When the first transition state in the aqueous cleavage of the Si-O bond of Si(OH)3-OZr(OH)3 (a cluster model of a silicate of Zr) by F⁻ (3 further explicit waters, etchant at 1 mol/L, associative path; at this point: Si-F forms) is calculated with ωB97M-V/SMD//B3LYP-D4, the Wiberg bond index of the Si–O bond to the leaving group is 0.62, the IAO-derived charge of the silicon center is 1.91 e, the IAO charge q(O) of the leaving atom is -0.84 e and the forming-bond Si–F Wiberg index is 0.21. We ran ωB97M-V/SMD//B3LYP-D4 on the second intermediate in the aqueous cleavage of the Si-O bond of Si(OSiH3)2(OH)-OSiH3 (a cluster model of SiO2) by water (helped by H2SO4) (3 further explicit waters, etchant at 1 mol/L, its parts already together, associative path; at this point: adduct) and found that its Wiberg bond index of the Si–O bond to the leaving group is 0.40, its IAO-derived charge of the silicon center is 1.89 e and its IAO charge q(O) of the leaving atom is -0.85 e. We ran ωB97M-V/SMD//B3LYP-D4 on the first transition state in the aqueous cleavage of the Si-O bond of Si(OSiH3)2(OH)-OSiH3 (a cluster model of SiO2) by acetic acid (3 further explicit waters, etchant at 1 mol/L, associative path; at this point: Si-O forms and 2 H transfers) and found that its Wiberg bond index of the Si–O bond to the leaving group is 0.71, its IAO-derived charge of the silicon center is 1.88 e, its IAO charge q(O) of the leaving atom is -1.01 e and its forming-bond Si–O Wiberg index is 0.26. We ran ωB97M-V/SMD//B3LYP-D4 on the third TS of the aqueous Si(OSiH3)2(OH)-OH + H3PO4 reaction (Si-O bond-breaking pathway, cluster model of SiO2) (3 further explicit waters, etchant at 1 mol/L, associative path; at this point: Si-O breaks) and found that its Wiberg bond index of the Si–O bond to the leaving group is 0.19, its IAO-derived charge of the silicon center is 1.91 e and its IAO charge q(O) of the leaving atom is -0.75 e. When the first transition state in the aqueous cleavage of the Si-O bond of Si(C3H7)(OH)2-OSiH3 (a cluster model of a low-k film or a silane's monolayer) by F⁻ (3 further explicit waters, etchant at 1 mol/L, associative path; at this point: Si-F forms) is calculated with ωB97M-V/SMD//B3LYP-D4, the Wiberg bond index of the Si–O bond to the leaving group is 0.65, the IAO-derived charge of the silicon center is 1.79 e, the IAO charge q(O) of the leaving atom is -1.02 e and the forming-bond Si–F Wiberg index is 0.20. We ran ωB97M-V/SMD//B3LYP-D4 on the third transition state in the aqueous cleavage of the Si-O bond of Si(OSiH3)2(CH3)-OSiH3 (a cluster model of a low-k organosilicate) by water (helped by H2PO4⁻) (3 further explicit waters, etchant at 1 mol/L, associative path; at this point: Si-O breaks and H transfer) and found that its Wiberg bond index of the Si–O bond to the leaving group is 0.34, its IAO-derived charge of the silicon center is 1.75 e and its IAO charge q(O) of the leaving atom is -0.92 e. When the first transition state in the aqueous cleavage of the Si-O bond of Si(NH2)3-OSiH3 (a cluster model of silicon oxynitride) by F⁻ (3 further explicit waters, etchant at 1 mol/L, associative path; at this point: Si-F forms) is calculated with ωB97M-V/SMD//B3LYP-D4, the Wiberg bond index of the Si–O bond to the leaving group is 0.65, the IAO-derived charge of the silicon center is 1.77 e, the IAO charge q(O) of the leaving atom is -1.03 e and the forming-bond Si–F Wiberg index is 0.14. When the third transition state in the aqueous cleavage of the Si-O bond of Si(OH)3-OSiH3 (a cluster model of SiO2) by NH2OH (by its O) (3 further explicit waters, etchant at 1 mol/L, associative path; at this point: Si-O breaks) is calculated with ωB97M-V/SMD//B3LYP-D4, the Wiberg bond index of the Si–O bond to the leaving group is 0.22, the IAO-derived charge of the silicon center is 1.90 e and the IAO charge q(O) of the leaving atom is -0.87 e. When the second intermediate in the aqueous cleavage of the Si-O bond of SiF2-O in the ring SiF2O(SiH2O)2 (a cluster model of strained SiO2) by acid hydrolysis with H3O⁺ (3 further explicit waters, etchant at 1 mol/L, associative path; at this point: adduct) is calculated with ωB97M-V/SMD//B3LYP-D4, the Wiberg bond index of the Si–O bond to the leaving group is 0.31, the IAO-derived charge of the silicon center is 2.00 e and the IAO charge q(O) of the leaving atom is -0.85 e. When aqueous-phase Si(SiH3)3-OH (initial state, bond at the dash not yet attacked) is calculated with ωB97M-V/SMD//B3LYP-D4, the Wiberg bond index of the Si–O bond to the leaving group is 0.74, the IAO-derived charge of the silicon center is 0.52 e, the IAO charge q(O) of the leaving atom is -0.90 e, the highest occupied orbital eigenvalue εH is -9.275 eV and the LUMO energy (may be a diffuse state) is 0.667 eV. When the second intermediate in the aqueous cleavage of the Si-O bond of SiF2-O in the ring SiF2O(SiH2O)4 (a cluster model of SiO2) by acid hydrolysis with H3O⁺ (3 further explicit waters, etchant at 1 mol/L, associative path; at this point: adduct) is calculated with ωB97M-V/SMD//B3LYP-D4, the Wiberg bond index of the Si–O bond to the leaving group is 0.43, the IAO-derived charge of the silicon center is 2.00 e and the IAO charge q(O) of the leaving atom is -0.86 e. We ran ωB97M-V/SMD//B3LYP-D4 on the second intermediate in the aqueous cleavage of the Si-O bond of SiH3-OH by HF (3 further explicit waters, etchant at 1 mol/L, associative path; at this point: adduct) and found that its Wiberg bond index of the Si–O bond to the leaving group is 0.19, its IAO-derived charge of the silicon center is 1.07 e, its IAO charge q(O) of the leaving atom is -0.72 e and its Wiberg bond index of the newly formed Si–F bond is 0.53. We ran ωB97M-V/SMD//B3LYP-D4 on the intermediate in the aqueous cleavage of the Si-O bond of Si(OSiH3)2(SiH3)-OSiH3 (a cluster model of silicon's native oxide) by F⁻ (3 further explicit waters, etchant at 1 mol/L, associative path; at this point: adduct) and found that its Wiberg bond index of the Si–O bond to the leaving group is 0.68, its IAO-derived charge of the silicon center is 1.53 e, its IAO charge q(O) of the leaving atom is -1.00 e and its Wiberg bond index of the newly formed Si–F bond is 0.41. We ran ωB97M-V/SMD//B3LYP-D4 on the fourth transition state in the aqueous cleavage of the Si-O bond of Si(NHSiH3)2(OH)-OSiH3 (a cluster model of silicon oxynitride) by H3PO4 (3 further explicit waters, etchant at 1 mol/L, associative path; at this point: 2 H transfers) and found that its Wiberg bond index of the Si–O bond to the leaving group is 0.59, its IAO-derived charge of the silicon center is 1.76 e and its IAO charge q(O) of the leaving atom is -1.03 e. When the second intermediate in the aqueous cleavage of the Si-O bond of Si(OH)3-OSiH3 (a cluster model of SiO2) by HF with HCl (3 further explicit waters, etchant at 1 mol/L, its parts already together, associative path; at this point: adduct) is calculated with ωB97M-V/SMD//B3LYP-D4, the Wiberg bond index of the Si–O bond to the leaving group is 0.33, the IAO-derived charge of the silicon center is 1.93 e, the IAO charge q(O) of the leaving atom is -0.83 e and the Wiberg bond index of the newly formed Si–F bond is 0.54. When the first intermediate in the aqueous cleavage of the Si-O bond of Si(NHSiH3)(OSiH3)(OH)-OSiH3 (a cluster model of silicon oxynitride) by HF2⁻ (3 further explicit waters, etchant at 1 mol/L, associative path; at this point: adduct) is calculated with ωB97M-V/SMD//B3LYP-D4, the Wiberg bond index of the Si–O bond to the leaving group is 0.49, the IAO-derived charge of the silicon center is 1.85 e, the IAO charge q(O) of the leaving atom is -1.01 e and the Wiberg bond index of the newly formed Si–F bond is 0.47. When the second intermediate in the aqueous cleavage of the Si-O bond of Si(OH)2F-OSiH3 (a cluster model of SiO2) by water (helped by acetic acid) (3 further explicit waters, etchant at 1 mol/L, associative path; at this point: adduct) is calculated with ωB97M-V/SMD//B3LYP-D4, the Wiberg bond index of the Si–O bond to the leaving group is 0.67, the IAO-derived charge of the silicon center is 1.91 e and the IAO charge q(O) of the leaving atom is -1.02 e. When the fourth transition state in the aqueous cleavage of the Si-O bond of Si(OH)3-OSiH3 (a cluster model of SiO2) by water (helped by H3PO4) (3 further explicit waters, etchant at 1 mol/L, associative path; at this point: Si-O breaks) is calculated with ωB97M-V/SMD//B3LYP-D4, the Wiberg bond index of the Si–O bond to the leaving group is 0.21, the IAO-derived charge of the silicon center is 1.90 e and the IAO charge q(O) of the leaving atom is -0.86 e. When the first transition state in the aqueous cleavage of the Si-O bond of Si(OH)2F-OSi(OH)3 (a cluster model of SiO2) by OH⁻ with N(CH3)4⁺ (3 further explicit waters, etchant at 1 mol/L, its parts already together, associative path; at this point: Si-O forms and H transfer) is calculated with ωB97M-V/SMD//B3LYP-D4, the Wiberg bond index of the Si–O bond to the leaving group is 0.67, the IAO-derived charge of the silicon center is 1.91 e, the IAO charge q(O) of the leaving atom is -1.03 e and the forming-bond Si–O Wiberg index is 0.41. When the Si(OSiH3)2Cl-OSiH3 cluster model of SiO2 in the second intermediate state of silicon–oxygen bond scission by HF2⁻ in water (3 further explicit waters, etchant at 1 mol/L, associative path; at this point: adduct) is calculated with ωB97M-V/SMD//B3LYP-D4, the Wiberg bond index of the Si–O bond to the leaving group is 0.43, the IAO-derived charge of the silicon center is 1.81 e, the IAO charge q(O) of the leaving atom is -0.87 e and the Wiberg bond index of the newly formed Si–F bond is 0.60. When the second transition state in the aqueous cleavage of the Si-O bond of Si(OH)3-OH by HCl (3 further explicit waters, etchant at 1 mol/L, its parts already together, associative path; at this point: Si-O breaks) is calculated with ωB97M-V/SMD//B3LYP-D4, the Wiberg bond index of the Si–O bond to the leaving group is 0.23, the IAO-derived charge of the silicon center is 1.76 e and the IAO charge q(O) of the leaving atom is -0.73 e. When the first intermediate in the aqueous cleavage of the Si-O bond of Si(OH)2F-OSiH3 (a cluster model of SiO2) by two HF (3 further explicit waters, etchant at 1 mol/L, its parts already together, associative path; at this point: adduct) is calculated with ωB97M-V/SMD//B3LYP-D4, the Wiberg bond index of the Si–O bond to the leaving group is 0.70, the IAO-derived charge of the silicon center is 1.98 e and the IAO charge q(O) of the leaving atom is -1.03 e. We ran ωB97M-V/SMD//B3LYP-D4 on the fourth transition state in the aqueous cleavage of the Si-O bond of SiF3-OSi(OH)3 (a cluster model of SiO2) by water (helped by H3PO4) (3 further explicit waters, etchant at 1 mol/L, associative path; at this point: Si-O breaks) and found that its Wiberg bond index of the Si–O bond to the leaving group is 0.06, its IAO-derived charge of the silicon center is 2.03 e and its IAO charge q(O) of the leaving atom is -0.91 e. When the fourth transition state in the aqueous cleavage of the Si-O bond of Si(OSiH3)2F-OSiH3 (a cluster model of SiO2) by F⁻ with NH4⁺ (3 further explicit waters, etchant at 1 mol/L, its parts already together, associative path; at this point: Si-O breaks) is calculated with ωB97M-V/SMD//B3LYP-D4, the Wiberg bond index of the Si–O bond to the leaving group is 0.15, the IAO-derived charge of the silicon center is 1.91 e and the IAO charge q(O) of the leaving atom is -0.87 e. We ran ωB97M-V/SMD//B3LYP-D4 on aqueous-phase Si(OSiH3)3-OSiH3 (initial state, bond at the dash not yet attacked) and found that its Wiberg bond index of the Si–O bond to the leaving group is 0.73, its IAO-derived charge of the silicon center is 1.95 e, its IAO charge q(O) of the leaving atom is -1.02 e, its highest occupied orbital eigenvalue εH is -11.039 eV and its LUMO energy (may be a diffuse state) is 0.713 eV. We ran ωB97M-V/SMD//B3LYP-D4 on the first intermediate in the aqueous cleavage of the Si-O bond of SiH(OH)2-OSiH3 (a cluster model of hydrogen silsesquioxane) by HF (3 further explicit waters, etchant at 1 mol/L, associative path; at this point: adduct) and found that its Wiberg bond index of the Si–O bond to the leaving group is 0.50, its IAO-derived charge of the silicon center is 1.68 e, its IAO charge q(O) of the leaving atom is -0.99 e and its Wiberg bond index of the newly formed Si–F bond is 0.47. We ran ωB97M-V/SMD//B3LYP-D4 on the second transition state in the aqueous cleavage of the Si-O bond of Si(OH)3-OH by HF (1 further explicit water, etchant at 1 mol/L, associative path; at this point: Si-O breaks) and found that its Wiberg bond index of the Si–O bond to the leaving group is 0.23, its IAO-derived charge of the silicon center is 1.96 e and its IAO charge q(O) of the leaving atom is -0.74 e. When the first transition state in the aqueous cleavage of the Si-O bond of Si(OH)2-O in the ring Si(OH)2O(SiH2O)3 (a cluster model of SiO2) by water (3 further explicit waters, in pure water, associative path; at this point: Si-O forms) is calculated with ωB97M-V/SMD//B3LYP-D4, the Wiberg bond index of the Si–O bond to the leaving group is 0.69, the IAO-derived charge of the silicon center is 1.88 e, the IAO charge q(O) of the leaving atom is -1.01 e and the forming-bond Si–O Wiberg index is 0.23. When the first transition state (TS1) in the aqueous reaction of F⁻ with Si(OSiH3)(OH)2-OH (SiO2 model cluster, Si-O scission) (3 further explicit waters, etchant at 1 mol/L, associative path; at this point: Si-F forms) is calculated with ωB97M-V/SMD//B3LYP-D4, the Wiberg bond index of the Si–O bond to the leaving group is 0.72, the IAO-derived charge of the silicon center is 1.91 e, the IAO charge q(O) of the leaving atom is -0.90 e and the forming-bond Si–F Wiberg index is 0.21. We ran ωB97M-V/SMD//B3LYP-D4 on the second transition state in the aqueous cleavage of the Si-O bond of SiH2(SiH3)-OH (a cluster model of silicon) by HF (3 further explicit waters, etchant at 1 mol/L, associative path; at this point: 2 H transfers) and found that its Wiberg bond index of the Si–O bond to the leaving group is 0.50, its IAO-derived charge of the silicon center is 0.91 e and its IAO charge q(O) of the leaving atom is -0.90 e. We ran ωB97M-V/SMD//B3LYP-D4 on the first intermediate in the aqueous cleavage of the Si-O bond of SiH(OH)2-OSiH3 (a cluster model of hydrogen silsesquioxane) by HF with H3O⁺ (3 further explicit waters, etchant at 1 mol/L, its parts already together, associative path; at this point: adduct) and found that its Wiberg bond index of the Si–O bond to the leaving group is 0.51, its IAO-derived charge of the silicon center is 1.69 e, its IAO charge q(O) of the leaving atom is -0.99 e and its Wiberg bond index of the newly formed Si–F bond is 0.48. When the third transition state in the aqueous cleavage of the Si-O bond of Si(OSiH3)F2-OSiH3 (a cluster model of SiO2) by water (3 further explicit waters, in pure water, associative path; at this point: H transfer) is calculated with ωB97M-V/SMD//B3LYP-D4, the Wiberg bond index of the Si–O bond to the leaving group is 0.46, the IAO-derived charge of the silicon center is 1.97 e and the IAO charge q(O) of the leaving atom is -0.91 e.